Relaxed structures from a DFT study of these cases:
- interstitial B in TiSi2 (Cmcm)
- the rearranged defect that replaces one Ti with B in TiSi2 (Cmcm)
- B on Si's site in TiSi2 (Cmcm)

They can include metastable forms and reference structures, such as a clean host or a free molecule. Learned potentials proposed many of the starting structures, and made any amorphous part.

A periodic cell (BSi144Ti72), relaxed in r2SCAN:
217
Lattice="-10.5825 0 -10.6963 10.5825 0 -10.6963 10.5825 -13.5139 0" pbc="T T T"
Ti 7.055 -12.121 -18.721
Ti 10.584 -12.124 -18.721
Si 8.817 -10.136 -18.722
Si 3.545 -7.574 -18.675
Si 7.049 -7.544 -18.721
Ti 5.298 -5.358 -18.692
Si -0.013 -3.361 -18.667
Si 3.541 -3.361 -18.667
Si -1.76 -0.79 -18.719
Si 1.764 -0.789 -18.709
Ti 1.764 -5.357 -18.468
Si 8.818 -12.725 -16.936
Si 12.346 -12.722 -16.932
Si 7.056 -10.148 -16.937
Si 10.581 -10.146 -16.941
Ti 5.3 -8.163 -16.924
Ti 8.813 -8.159 -16.946
Si 3.587 -6.005 -16.877
Si 7.056 -5.973 -16.936
Si -1.77 -3.374 -16.92
Si 5.298 -3.374 -16.92
Si 1.764 -3.327 -16.884
Ti -0.006 -1.375 -16.919
Ti 3.534 -1.375 -16.919
Ti 3.529 -12.12 -15.154
Ti 7.055 -12.123 -15.153
Ti 10.581 -12.12 -15.152
Ti 14.112 -12.12 -15.152
Si 8.817 -10.139 -15.158
Si 12.346 -10.137 -15.16
Si 10.573 -7.576 -15.183
Si 7.055 -7.545 -15.153
Ti 1.764 -5.357 -15.151
Ti 8.803 -5.357 -15.175
Si -3.528 -3.363 -15.153
Si 7.055 -3.363 -15.153
Si -5.287 -0.784 -15.159
Si 1.764 -10.137 -15.146
Si 5.294 -10.139 -15.148
Si -0.009 -7.576 -15.123
Si 3.537 -7.576 -15.123
Ti -1.779 -5.357 -15.131
Ti 5.307 -5.357 -15.131
Si -0.01 -3.368 -15.133
Si 3.537 -3.368 -15.133
Si -1.768 -0.784 -15.147
Si 1.764 -0.78 -15.143
Si 5.295 -0.784 -15.147
Si 5.292 -12.725 -13.37
Si 8.818 -12.722 -13.367
Si 12.346 -12.718 -13.366
Si 15.874 -12.722 -13.367
Si 3.529 -10.146 -13.365
Si 7.054 -10.148 -13.369
Si 10.581 -10.145 -13.377
Si 14.112 -10.145 -13.377
Ti 1.764 -8.157 -13.36
Ti 5.297 -8.159 -13.36
Ti 8.81 -8.163 -13.382
Ti 12.346 -8.16 -13.392
Si -0.004 -5.971 -13.363
Si 3.532 -5.971 -13.363
Si 7.054 -5.973 -13.371
Si 10.523 -6.005 -13.429
Si -1.769 -3.375 -13.36
Si 1.764 -3.377 -13.362
Si 5.297 -3.375 -13.36
Si 8.812 -3.374 -13.386
Ti -3.529 -1.387 -13.368
Ti -0.002 -1.389 -13.362
Ti 3.53 -1.389 -13.362
Ti 7.057 -1.387 -13.368
Ti 12.346 -5.357 -11.838
Ti 0.001 -12.124 -11.585
Ti 3.526 -12.124 -11.585
Ti 7.055 -12.121 -11.585
Ti 10.584 -12.113 -11.585
Ti 14.109 -12.113 -11.585
Ti 17.638 -12.121 -11.585
Si 1.764 -10.136 -11.584
Si 5.293 -10.136 -11.584
Si 8.819 -10.135 -11.59
Si 12.346 -10.124 -11.594
Si 15.873 -10.135 -11.59
Si 10.565 -7.574 -11.631
Si 14.127 -7.574 -11.631
Si -3.533 -7.544 -11.586
Si -0.003 -7.545 -11.581
Si 3.531 -7.545 -11.581
Si 7.061 -7.544 -11.586
Ti -5.285 -5.358 -11.614
Ti -1.769 -5.361 -11.585
Ti 1.764 -5.362 -11.586
Ti 5.297 -5.361 -11.585
Ti 8.812 -5.358 -11.614
Si -3.533 -3.37 -11.585
Si -0.002 -3.373 -11.584
Si 3.529 -3.373 -11.584
Si 7.06 -3.37 -11.585
Si 10.569 -3.361 -11.64
Si -8.819 -0.789 -11.597
Si -5.295 -0.79 -11.587
Si -1.766 -0.786 -11.585
Si 1.764 -0.786 -11.586
Si 5.293 -0.786 -11.585
Si 8.823 -0.79 -11.587
Si 1.764 -12.732 -9.805
Si 5.29 -12.728 -9.805
Si 8.819 -12.724 -9.805
Si 12.346 -12.725 -9.805
Si 15.873 -12.724 -9.805
Si 19.402 -12.728 -9.805
Si -0.001 -10.143 -9.805
Si 3.529 -10.143 -9.805
Si 7.06 -10.14 -9.805
Si 10.589 -10.131 -9.805
Si 14.103 -10.131 -9.805
Si 17.633 -10.14 -9.805
Ti -1.77 -8.154 -9.805
Ti 1.764 -8.154 -9.805
Ti 5.297 -8.154 -9.805
Ti 8.834 -8.154 -9.805
Ti 15.858 -8.154 -9.805
Ti 12.346 -8.118 -9.805
Si -3.534 -5.965 -9.805
Si -0.003 -5.966 -9.805
Si 3.53 -5.966 -9.805
Si 7.062 -5.965 -9.805
Si 10.505 -5.999 -9.805
Si 14.188 -5.999 -9.805
B 12.346 -5.415 -9.805
Si -5.307 -3.394 -9.805
Si -1.768 -3.379 -9.805
Si 1.764 -3.381 -9.805
Si 5.295 -3.379 -9.805
Si 8.834 -3.394 -9.805
Si 12.346 -3.395 -9.805
Ti -7.063 -1.431 -9.805
Ti -3.53 -1.395 -9.805
Ti -0.001 -1.393 -9.805
Ti 3.528 -1.393 -9.805
Ti 7.058 -1.395 -9.805
Ti 10.591 -1.431 -9.805
Ti 3.526 -12.124 -8.025
Ti 7.055 -12.121 -8.025
Ti 10.584 -12.113 -8.025
Ti 14.109 -12.113 -8.025
Si 1.764 -10.136 -8.026
Si 5.293 -10.136 -8.026
Si 8.819 -10.135 -8.02
Si 12.346 -10.124 -8.016
Si 15.873 -10.135 -8.02
Si 10.565 -7.574 -7.979
Si -0.003 -7.545 -8.028
Si 3.531 -7.545 -8.028
Si 7.061 -7.544 -8.024
Ti -1.769 -5.361 -8.025
Ti 1.764 -5.362 -8.024
Ti 5.297 -5.361 -8.025
Ti 8.812 -5.358 -7.996
Si -3.533 -3.37 -8.025
Si -0.002 -3.373 -8.026
Si 3.529 -3.373 -8.026
Si 7.06 -3.37 -8.025
Si -5.295 -0.79 -8.023
Si -1.766 -0.786 -8.025
Si 1.764 -0.786 -8.024
Si 5.293 -0.786 -8.025
Si -1.769 -3.375 -6.25
Si 5.297 -3.375 -6.25
Si 5.292 -12.725 -6.24
Si 8.818 -12.722 -6.243
Si 12.346 -12.718 -6.244
Si 15.874 -12.722 -6.243
Si 3.529 -10.146 -6.244
Si 7.054 -10.148 -6.241
Si 10.581 -10.145 -6.233
Si 14.112 -10.145 -6.233
Ti 1.764 -8.157 -6.25
Ti 5.297 -8.159 -6.25
Ti 8.81 -8.163 -6.228
Ti 12.346 -8.16 -6.217
Si -0.004 -5.971 -6.247
Si 3.532 -5.971 -6.247
Si 7.054 -5.973 -6.239
Si 10.523 -6.005 -6.181
Si 1.764 -3.377 -6.248
Ti -3.529 -1.387 -6.242
Ti -0.002 -1.389 -6.248
Ti 3.53 -1.389 -6.248
Ti 7.057 -1.387 -6.242
Ti 7.055 -12.123 -4.457
Ti 10.581 -12.12 -4.458
Si 5.294 -10.139 -4.462
Si 8.817 -10.139 -4.452
Si 3.537 -7.576 -4.487
Si 7.055 -7.545 -4.457
Ti 1.764 -5.357 -4.459
Ti 5.307 -5.357 -4.479
Si -0.01 -3.368 -4.476
Si 3.537 -3.368 -4.476
Si -1.768 -0.784 -4.463
Si 1.764 -0.78 -4.467
Si 8.818 -12.725 -2.674
Si 12.346 -12.722 -2.677
Si 7.056 -10.148 -2.673
Si 10.581 -10.146 -2.669
Ti 5.3 -8.163 -2.686
Ti 8.813 -8.159 -2.664
Si 3.587 -6.005 -2.733
Si 7.056 -5.973 -2.674
Si 5.298 -3.374 -2.69
Si 1.764 -3.327 -2.726
Ti -0.006 -1.375 -2.691
Ti 3.534 -1.375 -2.691
Si 8.817 -10.136 -0.888
Si 3.541 -3.361 -0.943

A periodic cell (BSi144Ti71), relaxed in r2SCAN:
216
Lattice="-10.5825 0 -10.6963 10.5825 0 -10.6963 10.5825 -13.5139 0" pbc="T T T"
Si 3.51 -7.429 -18.81
Ti 7.059 -12.121 -18.716
Ti 10.586 -12.115 -18.719
Si 8.817 -10.127 -18.719
Si 7.049 -7.546 -18.713
Ti 5.239 -5.363 -18.694
Si 3.525 -3.369 -18.738
Si -0.066 -3.252 -18.738
Si -1.763 -0.77 -18.72
Si 1.776 -0.761 -18.721
Si 3.425 -5.956 -16.951
Si 1.779 -3.477 -16.972
Si 8.825 -12.719 -16.934
Si 12.351 -12.721 -16.928
Si 7.053 -10.134 -16.935
Si 10.585 -10.136 -16.933
Ti 5.285 -8.153 -16.943
Ti 8.82 -8.149 -16.933
Si 7.029 -5.959 -16.939
Si 5.28 -3.393 -16.94
Ti 0.015 -1.399 -16.935
Ti 3.523 -1.386 -16.931
Ti 3.532 -12.125 -15.154
Ti 7.059 -12.122 -15.154
Ti 10.586 -12.118 -15.153
Ti 14.112 -12.114 -15.151
Si 5.294 -10.128 -15.156
Si 8.821 -10.131 -15.155
Si 7.046 -7.54 -15.159
Ti -1.733 -5.374 -15.186
Ti 8.812 -5.364 -15.157
Si 0.022 -3.384 -15.165
Si 7.046 -3.377 -15.156
Si -5.286 -0.789 -15.159
Si -1.757 -0.79 -15.158
Si 1.77 -0.801 -15.151
Si 5.288 -0.789 -15.151
Si 12.35 -10.122 -15.145
Si 0.015 -7.558 -15.142
Si 3.545 -7.522 -15.149
Si 10.59 -7.547 -15.147
Ti 1.784 -5.369 -15.101
Ti 5.282 -5.37 -15.145
Si 3.523 -3.367 -15.146
Si 5.297 -12.729 -13.373
Si 8.821 -12.73 -13.373
Si 12.349 -12.726 -13.373
Si 15.875 -12.72 -13.372
Si 3.531 -10.144 -13.372
Si 7.054 -10.143 -13.372
Si 10.587 -10.136 -13.37
Si 14.113 -10.128 -13.357
Ti 1.772 -8.155 -13.368
Ti 5.297 -8.154 -13.365
Ti 8.812 -8.154 -13.379
Ti 12.364 -8.139 -13.351
Si -0.002 -5.975 -13.366
Si 3.539 -5.975 -13.351
Si 7.053 -5.966 -13.369
Si 10.575 -5.964 -13.37
Si -1.754 -3.392 -13.381
Si 1.765 -3.375 -13.366
Si 5.285 -3.383 -13.373
Si 8.813 -3.385 -13.377
Ti -3.52 -1.395 -13.381
Ti 0.002 -1.394 -13.37
Ti 3.53 -1.387 -13.361
Ti 7.054 -1.394 -13.37
Ti 0.001 -12.119 -11.59
Ti 3.532 -12.12 -11.589
Ti 7.057 -12.123 -11.588
Ti 10.581 -12.126 -11.592
Ti 14.111 -12.13 -11.588
Ti 17.639 -12.12 -11.591
Si -1.764 -10.129 -11.588
Si 1.765 -10.131 -11.588
Si 5.293 -10.134 -11.588
Si 8.819 -10.134 -11.591
Si 12.356 -10.13 -11.587
Si 15.869 -10.119 -11.585
Si 3.531 -7.552 -11.58
Si 10.572 -7.572 -11.614
Si -3.527 -7.537 -11.596
Si 0.001 -7.548 -11.584
Si 7.053 -7.544 -11.587
Ti -5.266 -5.357 -11.635
Ti -1.77 -5.366 -11.582
Ti 1.762 -5.362 -11.587
Ti 5.294 -5.362 -11.58
Ti 8.823 -5.369 -11.575
Ti 12.332 -5.351 -11.617
Si -3.525 -3.379 -11.596
Si -0.003 -3.375 -11.586
Si 3.527 -3.372 -11.584
Si 7.048 -3.374 -11.595
Si 10.575 -3.383 -11.605
Si -8.811 -0.786 -11.596
Si -5.287 -0.797 -11.596
Si -1.766 -0.793 -11.589
Si 1.761 -0.785 -11.586
Si 5.293 -0.781 -11.586
Si 8.816 -0.784 -11.591
Si 14.127 -7.294 -11.416
Si 12.383 -3.313 -9.897
Si 1.768 -12.713 -9.812
Si 5.295 -12.736 -9.808
Si 8.817 -12.734 -9.805
Si 12.346 -12.722 -9.805
Si 15.876 -12.715 -9.805
Si 19.402 -12.715 -9.809
Si 10.577 -10.155 -9.804
Si -0.001 -10.137 -9.806
Si 3.529 -10.141 -9.805
Si 7.053 -10.144 -9.804
Si 14.114 -10.14 -9.803
Si 17.636 -10.139 -9.806
Ti 1.763 -8.15 -9.803
Ti 5.294 -8.152 -9.802
Ti 8.812 -8.16 -9.805
Ti 12.318 -8.189 -9.83
Ti 15.898 -8.174 -9.798
Ti -1.769 -8.148 -9.804
Si -3.595 -5.972 -9.802
Si -0.006 -5.971 -9.804
Si 3.527 -5.969 -9.803
Si 7.058 -5.97 -9.803
Si 10.615 -6.045 -9.781
Si -5.305 -3.424 -9.815
Si -1.771 -3.385 -9.805
Si 1.76 -3.383 -9.803
Si 5.289 -3.38 -9.804
Si 8.797 -3.37 -9.827
Ti -7.046 -1.376 -9.816
Ti -3.532 -1.4 -9.807
Ti -0.003 -1.396 -9.804
Ti 3.527 -1.393 -9.804
Ti 7.054 -1.388 -9.807
Ti 10.586 -1.384 -9.817
Si 12.963 -5.528 -9.023
Ti 3.53 -12.115 -8.023
Ti 7.051 -12.126 -8.021
Ti 10.578 -12.131 -8.021
Ti 14.113 -12.139 -8.022
Si 1.765 -10.129 -8.021
Si 5.294 -10.131 -8.02
Si 8.817 -10.141 -8.019
Si 12.354 -10.147 -8.024
Si 15.869 -10.134 -8.024
Si 10.595 -7.712 -8.009
Si -0.002 -7.546 -8.022
Si 3.529 -7.545 -8.022
Si 7.054 -7.542 -8.021
Ti -1.781 -5.366 -8.028
Ti 1.762 -5.364 -8.022
Ti 5.298 -5.36 -8.02
Ti 8.829 -5.35 -8.029
B 11.251 -5.11 -8.011
Si -3.545 -3.386 -8.024
Si -0.007 -3.379 -8.023
Si 3.525 -3.373 -8.022
Si 7.051 -3.367 -8.025
Si -5.295 -0.801 -8.02
Si -1.77 -0.797 -8.023
Si 1.761 -0.788 -8.023
Si 5.293 -0.783 -8.024
Si 10.722 -6.02 -6.284
Si 5.289 -12.732 -6.239
Si 8.816 -12.733 -6.241
Si 12.346 -12.724 -6.24
Si 15.877 -12.723 -6.24
Si 10.583 -10.152 -6.239
Si 3.529 -10.139 -6.237
Si 7.052 -10.141 -6.238
Si 14.119 -10.149 -6.249
Ti 8.824 -8.151 -6.235
Ti 12.368 -8.189 -6.211
Ti 1.764 -8.148 -6.238
Ti 5.294 -8.149 -6.238
Si -0.005 -5.971 -6.239
Si 3.527 -5.971 -6.239
Si 7.066 -5.972 -6.241
Si -1.773 -3.386 -6.244
Si 1.762 -3.384 -6.241
Si 5.292 -3.382 -6.242
Si 8.814 -3.376 -6.235
Ti -3.532 -1.397 -6.237
Ti -0.004 -1.397 -6.242
Ti 3.528 -1.393 -6.243
Ti 7.059 -1.393 -6.243
Ti 7.054 -12.116 -4.459
Ti 10.58 -12.127 -4.455
Si 8.821 -10.13 -4.454
Si 12.353 -10.138 -4.46
Si 3.53 -7.548 -4.455
Si 7.052 -7.546 -4.452
Ti 1.767 -5.361 -4.454
Ti 5.292 -5.363 -4.462
Si -0.003 -3.374 -4.461
Si 3.53 -3.373 -4.463
Si 7.064 -3.382 -4.463
Si -1.768 -0.79 -4.458
Si 1.762 -0.787 -4.461
Si 5.29 -10.123 -4.449
Si 8.817 -12.723 -2.677
Si 12.349 -12.722 -2.679
Si 7.05 -10.133 -2.671
Si 10.586 -10.141 -2.675
Ti 8.822 -8.152 -2.675
Ti 5.279 -8.14 -2.663
Si 3.532 -5.992 -2.663
Si 7.069 -5.953 -2.687
Si 1.764 -3.371 -2.687
Si 5.303 -3.384 -2.688
Ti -0.003 -1.389 -2.682
Ti 3.533 -1.385 -2.69
Si 3.552 -3.384 -0.924

A periodic cell (BSi144Ti71), relaxed in r2SCAN:
216
Lattice="-10.5825 0 -10.6963 10.5825 0 -10.6963 10.5825 -13.5139 0" pbc="T T T"
Ti 7.058 -12.124 -18.719
Ti 10.584 -12.127 -18.718
Si 5.292 -10.131 -18.712
Si 8.819 -10.137 -18.719
Si 7.062 -7.553 -18.717
Si 3.536 -7.52 -18.66
Ti 5.33 -5.362 -18.684
Si 3.544 -3.44 -18.676
Si -1.756 -0.816 -18.714
Si 1.764 -0.787 -18.703
Si 3.421 -5.851 -17.014
Si 1.764 -3.476 -16.98
Si 8.82 -12.737 -16.937
Si 12.346 -12.727 -16.926
Si 3.534 -10.132 -16.936
Si 7.059 -10.145 -16.932
Si 10.583 -10.146 -16.935
Ti 5.318 -8.168 -16.93
Ti 8.825 -8.157 -16.937
Si 7.062 -5.982 -16.927
Si 5.31 -3.368 -16.924
Ti 0.002 -1.397 -16.928
Ti 3.525 -1.397 -16.928
Ti 3.527 -12.121 -15.151
Si 5.293 -10.13 -15.151
Si 8.819 -10.136 -15.152
Si 12.346 -10.131 -15.151
Si 10.582 -7.559 -15.165
Si -0.013 -7.477 -15.19
Si 3.54 -7.477 -15.19
Ti -1.758 -5.364 -15.163
Ti 5.286 -5.364 -15.163
Ti 8.812 -5.36 -15.164
Si -3.526 -3.37 -15.152
Si 7.054 -3.37 -15.152
Si -5.292 -0.782 -15.153
Ti 7.058 -12.123 -15.148
Ti 10.582 -12.122 -15.15
Ti 14.111 -12.122 -15.15
Si 7.06 -7.554 -15.148
Ti 1.764 -5.356 -15.134
Si 0.007 -3.369 -15.148
Si 3.521 -3.369 -15.148
Si -1.763 -0.79 -15.149
Si 1.764 -0.8 -15.147
Si 5.29 -0.79 -15.149
Si 5.289 -12.727 -13.365
Si 8.82 -12.723 -13.366
Si 12.346 -12.725 -13.368
Si 15.873 -12.723 -13.366
Si 3.525 -10.136 -13.377
Si 7.054 -10.143 -13.367
Si 10.582 -10.138 -13.368
Si 14.11 -10.138 -13.368
Ti 5.289 -8.151 -13.372
Ti 8.818 -8.154 -13.368
Ti 1.764 -8.143 -13.385
Ti 12.346 -8.147 -13.372
Si -0.006 -5.97 -13.367
Si 3.534 -5.97 -13.367
Si 7.045 -5.969 -13.377
Si 10.551 -5.981 -13.404
Si -1.761 -3.383 -13.372
Si 1.764 -3.374 -13.371
Si 5.288 -3.383 -13.372
Si 8.816 -3.38 -13.374
Ti -3.529 -1.391 -13.366
Ti -0.001 -1.388 -13.364
Ti 3.529 -1.388 -13.364
Ti 7.056 -1.391 -13.366
Ti 12.346 -5.366 -11.71
Ti 0.002 -12.126 -11.582
Ti 3.525 -12.126 -11.582
Ti 7.053 -12.121 -11.583
Ti 10.585 -12.111 -11.583
Ti 14.108 -12.111 -11.583
Ti 17.639 -12.121 -11.583
Si -1.762 -10.133 -11.588
Si 1.764 -10.131 -11.594
Si 5.289 -10.133 -11.588
Si 8.818 -10.128 -11.582
Si 12.346 -10.107 -11.578
Si 15.875 -10.128 -11.582
Si -3.529 -7.545 -11.588
Si 0.002 -7.549 -11.592
Si 3.525 -7.549 -11.592
Si 7.056 -7.545 -11.588
Si 10.569 -7.534 -11.598
Si 14.124 -7.534 -11.598
Ti -5.282 -5.363 -11.609
Ti -1.765 -5.362 -11.586
Ti 1.764 -5.358 -11.594
Ti 5.293 -5.362 -11.586
Ti 8.81 -5.363 -11.609
Si -3.528 -3.371 -11.587
Si 0 -3.37 -11.586
Si 3.528 -3.37 -11.586
Si 7.056 -3.371 -11.587
Si 10.576 -3.374 -11.616
Si -8.819 -0.8 -11.586
Si -5.299 -0.797 -11.582
Si -1.764 -0.784 -11.584
Si 1.764 -0.782 -11.583
Si 5.291 -0.784 -11.584
Si 8.826 -0.797 -11.582
Si 1.764 -12.738 -9.802
Si 5.289 -12.739 -9.798
Si 8.82 -12.721 -9.803
Si 12.346 -12.72 -9.803
Si 15.872 -12.721 -9.803
Si 19.404 -12.739 -9.798
Si 0.001 -10.145 -9.805
Si 3.526 -10.145 -9.805
Si 7.057 -10.139 -9.803
Si 10.586 -10.122 -9.795
Si 14.106 -10.122 -9.795
Si 17.636 -10.139 -9.803
Ti -1.762 -8.155 -9.805
Ti 1.764 -8.154 -9.808
Ti 5.289 -8.155 -9.805
Ti 8.828 -8.148 -9.79
Ti 12.346 -8.101 -9.786
Ti 15.864 -8.148 -9.79
Si -3.524 -5.971 -9.804
Si 0.001 -5.971 -9.809
Si 3.527 -5.971 -9.809
Si 7.051 -5.971 -9.804
Si 10.513 -5.952 -9.768
Si 14.179 -5.952 -9.768
Si -5.287 -3.401 -9.798
Si -1.763 -3.379 -9.805
Si 1.764 -3.38 -9.805
Si 5.291 -3.379 -9.805
Si 8.815 -3.401 -9.798
Si 12.346 -3.439 -9.769
Ti -7.066 -1.451 -9.786
Ti 10.593 -1.451 -9.786
Ti -3.524 -1.393 -9.804
Ti 0.001 -1.391 -9.803
Ti 3.526 -1.391 -9.803
Ti 7.052 -1.393 -9.804
B 12.346 -5.425 -9.491
Ti 3.526 -12.127 -8.021
Ti 7.052 -12.124 -8.023
Ti 10.584 -12.115 -8.022
Ti 14.109 -12.115 -8.022
Si 1.764 -10.138 -8.024
Si 5.291 -10.137 -8.022
Si 8.818 -10.131 -8.016
Si 12.346 -10.115 -8.017
Si 7.048 -7.553 -8.021
Si 0.001 -7.544 -8.025
Si 3.526 -7.544 -8.025
Si 10.574 -7.52 -7.964
Ti -1.766 -5.361 -8.022
Ti 1.764 -5.362 -8.026
Ti 5.293 -5.361 -8.022
Ti 8.78 -5.362 -7.987
Si -3.524 -3.365 -8.02
Si 0 -3.371 -8.024
Si 3.528 -3.371 -8.024
Si 7.052 -3.365 -8.02
Si 10.566 -3.44 -7.98
Si -5.299 -0.816 -8.018
Si -1.762 -0.78 -8.021
Si 1.764 -0.78 -8.02
Si 5.289 -0.78 -8.021
Si 10.689 -5.851 -6.318
Si 5.29 -12.737 -6.241
Si 8.82 -12.717 -6.238
Si 12.346 -12.713 -6.239
Si 15.873 -12.717 -6.238
Si 3.527 -10.146 -6.239
Si 7.051 -10.145 -6.235
Si 10.576 -10.132 -6.239
Ti 1.764 -8.154 -6.244
Ti 5.285 -8.157 -6.241
Ti 8.792 -8.168 -6.233
Ti 12.346 -8.143 -6.225
Si -0.001 -5.97 -6.244
Si 3.528 -5.97 -6.244
Si 7.048 -5.982 -6.231
Si -1.763 -3.376 -6.242
Si 1.764 -3.379 -6.243
Si 5.29 -3.376 -6.242
Si 8.801 -3.368 -6.228
Ti -3.52 -1.384 -6.235
Ti 0.001 -1.388 -6.241
Ti 3.527 -1.388 -6.241
Ti 7.047 -1.384 -6.235
Ti 7.052 -12.123 -4.451
Ti 10.583 -12.121 -4.454
Si 5.291 -10.136 -4.455
Si 8.817 -10.13 -4.455
Si 12.346 -10.119 -4.468
Si 3.528 -7.559 -4.469
Si 7.05 -7.554 -4.452
Ti 1.764 -5.357 -4.456
Ti 5.298 -5.36 -4.468
Si -0.004 -3.369 -4.465
Si 3.531 -3.369 -4.465
Si -1.763 -0.782 -4.457
Si 1.764 -0.778 -4.46
Si 8.821 -12.727 -2.669
Si 12.346 -12.726 -2.67
Si 7.056 -10.143 -2.671
Si 10.585 -10.136 -2.68
Ti 5.292 -8.154 -2.672
Ti 8.821 -8.151 -2.675
Si 3.559 -5.981 -2.707
Si 7.065 -5.969 -2.681
Si 1.764 -3.356 -2.698
Si 5.294 -3.38 -2.677
Ti -0.001 -1.385 -2.681
Ti 3.528 -1.385 -2.681
Si 3.534 -3.374 -0.92
